{"formula": "monoclinic MgSiTe3", "sg": "No. 12", "xc": "vdW-DF3-opt2", "formation energy [eV atom⁻¹]": -0.28}
{"formula": "rhombohedral KCoAsO4", "sg": "No. 148", "xc": "r2SCAN", "formation energy [eV atom⁻¹]": -1.58}